Computed values

Compound  System  Functional  Remark  Cu 2p core-electron binding energy shift (ΔCEBE) relative to the pristine lattice [eV]
cuprite cuprous oxide  hydrogen-hydrogen pair (Hᵢ–Hᵢ), charge 0, atom: Cu with 2 O at 1.84 to 1.85 Å, 3.2 Å from the defect  PBEsol ΔSCF on r2SCAN geometries  such values missed their lab check, which had only other elements  -0.11